Calculated properties

crystal & case & method & intrinsic atomic orbital (IAO) charge of the Bi atom [e] & NH$_2$OH ligand group charge from intrinsic atomic orbital analysis [e] & average IAO charge per water ligand [e] & sum of IAO atomic charges over the OH ligand [e] & maximum hydrogen IAO charge [e] \\
\hline
[Bi(NH$_2$OH)(OH)(H$_2$O)$_6$]²⁺ complex in water & distorted dodecahedral, singlet, ligand bound by 1 amine N, protonated at O on N; ligand, in any protonation state: hydroxylamine & ωB97M-V/SMD//B3LYP-D4 with no outer waters & 1.74 & 0.16 & 0.10 & -0.51 & 0.436 \\